[r²SCAN] PbCdBa₂ [Fm3̄m, #225]: net spin moment = 0.00 μB per atom
[PBE] Al₃Hf₂C₃N [P6₃/mmc, #194]: net spin moment = 0.00 μB per atom